{"compound": "wurtzite-phase Al₀.₆₇Sc₀.₃₃N (0001) layer between two grounded Si-terminated CoSi₂ (111) contacts", "system": "8 cation planes thick, ordered alloy with zigzag chains of the rarer cation, fluorite-type CoSi2 strained to fit the film, abrupt single-domain model, polarized from bottom to top, with one N vacancy in the outermost layer at the top interface, one per 83 Å², neutral cell", "method": "r²SCAN+rVV10", "remark": "not checked against measurements; an electrode reconstructed", "vacancy–Si NN distance in the optimized structure [Å]": 2.63, "vacancy–Sc NN distance in the optimized structure [Å]": 2.24, "vacancy–Al NN distance in the optimized structure [Å]": 1.96}